Simulation summary

* oxygen impurity at the CSL Σ9 (221)[1-10] symmetric tilt boundary in fcc copper, one segregated atom for every 0.77 nm² of boundary: r2SCAN (remark: this method missed its lab check) segregation energy from interstitial solution in bulk copper to the energetically most favourable site (negative if bound) -0.91 eV
* polar o-HfO2 with 6.25% of the cations replaced by Pr and 1.56% of the O sites left vacant as compensation, at zero stress, single quasirandom Hf30Pr2O63 supercell without domain walls, tensor axes: 1 long axis, 3 along P (P = 0 in fluorite): r2SCAN (remark: not checked against measurements) piezoelectric modulus e33 -1.38 C/m2, piezoelectric modulus e31 -1.85 C/m2, piezoelectric modulus e32 -1.54 C/m2, piezoelectric modulus e15 -0.35 C/m2, piezoelectric modulus e24 0.57 C/m2
* amorphous SiO2 with 4.1 OH per nm², reaction [C2H3O2]* + Ru(EtCp)(dmpd) → dmpd* + [C2H3O2]Ru(EtCp) (Ru(EtCp)(dmpd) = (2,4-dimethylpentadienyl)(ethylcyclopentadienyl)ruthenium) at a full inhibitor layer of acetic acid (bound by AcOH + OH* → C2H3O2* + H2O; 3.4 per nm²), less one molecule per cell,, 1.45 nm² cell: ωB97M-V//r2SCAN+rVV10 (remark: not checked against measurements; a higher saddle may lie on the way; from a constrained structure, not a true saddle; one patch of a glass that a learned potential made; the slab has a lower form) ETS − E(separated reactants) 3.42 eV, ETS − EIS, with the adsorbed state as initial state (IS) 4.31 eV
* CsCl-type TiFe, cell and coordinates from the r²SCAN meta-GGA: HSE06 specific Sharvin conductance, (001) plane 0.270 ×10¹⁵ S/m², specific Sharvin conductance, (110) plane 0.269 ×10¹⁵ S/m², specific Sharvin conductance, (111) plane 0.271 ×10¹⁵ S/m²
* Al(110) slab, initially bare, with F surface coverage of 4.4 atoms per square nanometre, reaction F(g) → F(surface), 0.90 nm² supercell: r2SCAN+rVV10 (remark: this method missed its lab check; a rebuilt layer, which a real surface needn't reach) average reaction energy from zero to this coverage -5.59 eV
* Li2PtIn (F-43m): PBEsol + Boltzmann transport with electron-phonon scattering (remark: the same calculation in r2SCAN missed its lab check) phonon-limited electrical resistivity at 295 K 8.68 μΩ·cm, λ_mfp at 295 K, from ρλ/ρe-ph 10.7 nm
* hydrogenated amorphous silicon (a-Si:H) containing 10% hydrogen (H12Si108 supercell), one CH4 molecule, at the bottleneck of one cell, 11-membered Si ring, centered 0.84 Å from the nearest atom of the unperturbed glass, shortest contact H–H 1.86 Å: r2SCAN+rVV10 (remark: not checked against measurements; a learned potential made the glass) activation energy of permeability (peak of the lowest-barrier path across the glass, gas-phase reference) 3.43 eV, diffusion barrier (highest point on the lowest-barrier path through the glass, relative to the lowest-energy site) 2.70 eV, ZPE correction to the activation energy of permeation 0.10 eV
* wurtzite Ga0.75Sc0.25N with Gd on 8.33% of the cation sites, stress-free, one quasi-random Ga32Sc12Gd4N48 cell: r2SCAN+rVV10 cell volume divided by the number of cation sites 25.02 Å^3, lattice constant ratio (c/a) 1.566, mean wurtzite internal parameter u 0.3883